Computed values

| Formula | Symmetry | Case | Theory | Remark | Result |
|---|---|---|---|---|---|
| AlN | Fm-3m | Er substituting for Al, 12.5% Er | GGA-PBEsol | - | total magnetization of the cell 3 Bohr magnetons; maximum local spin moment 2.753 Bohr magnetons |
| VB2F8 | C2/m, monoclinic | neutral fluorine vacancy defect (site 1 of 3), 33-atom cell | Hartree-Fock | - | total magnetization of the cell 10 Bohr magnetons; maximum local spin moment 2.621 Bohr magnetons |
| beta-MgMoO4 | C2/m | Ta substituting for Mg (site 2 of 2), 1 in 4 | MVS | doubtful: the moment doesn't fit the electron count, so bands are partly filled on this k-mesh | total magnetization of the cell 2.06 Bohr magnetons; maximum local spin moment 0.751 Bohr magnetons |
| Ga6Al2N5P3 | Pm, monoclinic | carbon-for-phosphorus substitution (site 1 of 3), 1 in 6 | r²SCAN | doubtful | total magnetization of the cell 0.112 Bohr magnetons; maximum local spin moment 0.071 Bohr magnetons |
| eulytine (Bi4Si3O12) | - | vanadium-for-bismuth substitution, 1 in 8 | GGA-PBEsol | - | total magnetization of the cell 2 Bohr magnetons; maximum local spin moment 1.534 Bohr magnetons |
| GeCu2O4 | Fddd | Ta substituting for Ge, 1 in 4 | r²SCAN | not the ground state | total magnetization of the cell 7 Bohr magnetons; maximum local spin moment 0.602 Bohr magnetons |
| InAl3P3As | R3m, rhombohedral | neutral antisite indium on the phosphorus sublattice (next to 1 Al and 3 In), 32-atom cell | GGA-PBEsol | doubtful | total magnetization of the cell 0.183 Bohr magnetons; maximum local spin moment 0.019 Bohr magnetons |
| hexagonal Ga2S3 | P61, hexagonal | lead-for-gallium substitution (site 2 of 2), 1 in 12 | GGA-PBEsol | - | total magnetization of the cell 1 Bohr magnetons; maximum local spin moment 0.258 Bohr magnetons |
| Si2GeN4 | P21/m, monoclinic | neutral nitrogen vacancy defect (site 2 of 4), 28-atom cell | HSE | doubtful | total magnetization of the cell 0.000 Bohr magnetons; maximum local spin moment 0.000 Bohr magnetons |
| Sr4RuFe3O12 | P4/mmm | neutral B interstitial, 40-atom cell | GGA-PBEsol | doubtful: the cells may be in different spin or electronic states, so their differences needn't come from the stated change | total magnetization of the cell 23.14 Bohr magnetons |
| RbMnCl2Br | I4/mcm, tetragonal | neutral antisite bromine on the manganese sublattice, 40-atom cell | GGA-PBEsol | - | total magnetization of the cell 2 Bohr magnetons; maximum local spin moment 4.378 Bohr magnetons |
| Ca2Nb2O7 (calcium niobium oxide) | C2/m, monoclinic | bismuth-for-calcium substitution, 1 in 6 | optB88-vdW | - | total magnetization of the cell 0.999 Bohr magnetons; maximum local spin moment 0.261 Bohr magnetons |
| LiMnSb (lithium manganese antimonide) | P4/nmm, tetragonal | neutral antisite manganese on the antimony sublattice, 24-atom cell | r2SCAN+rVV10 | doubtful: the moment doesn't fit the electron count, so bands are partly filled on this k-mesh | total magnetization of the cell 4.222 Bohr magnetons; maximum local spin moment 4.332 Bohr magnetons |
| TiSiO4 | F-43m, cubic | aluminum-for-titanium substitution, 1 in 4 | LAK | - | total magnetization of the cell 1 Bohr magnetons; maximum local spin moment 0.125 Bohr magnetons |
| CuWO3F2 | P21/m, monoclinic | nickel-for-copper substitution, 1 in 4 | r²SCAN | - | total magnetization of the cell 5 Bohr magnetons; maximum local spin moment 1.732 Bohr magnetons |
| AgCu2BiF8 (silver copper bismuth fluoride) | I-4, tetragonal | neutral fluorine vacancy defect (site 1 of 2), 24-atom cell | r²SCAN | - | total magnetization of the cell 3 Bohr magnetons; maximum local spin moment 0.666 Bohr magnetons |